Computed values

Crystal	Space group	System	Functional	Remark	Fe off-centering distance d_off [angstrom]
ZnInGaO4	R3m, no. 160	Fe replacing Ga (Fe_Ga), ordered structure, neutral charge state, 5 unpaired electrons	r2SCAN meta-GGA	-	0.00
3C-SiC	F-43m	Fe on Si's site, charge -1, 5 unpaired electrons	r2SCAN meta-GGA	-	0.00
diamond cubic Si	Fd-3m	Fe on Si's site, charge -1, 1 unpaired electron	r2SCAN meta-GGA	rough, as its electronic state depends on the k-points	0.08
InAs	-	Fe replacing In (Fe_In), neutral defect with 5 unpaired electrons	r2SCAN meta-GGA	-	0.00
alpha-Ga2O3	-	Fe replacing Ga (Fe_Ga), neutral defect with 5 unpaired electrons	r2SCAN meta-GGA	-	0.03
c-In2O3	-	Fe replacing In (Fe_In), S6-symmetric In site, charge +2, 3 unpaired electrons	r2SCAN meta-GGA	-	0.00
cubic BN	-	Fe replacing B (Fe_B), charge state +1	r2SCAN meta-GGA	-	0.00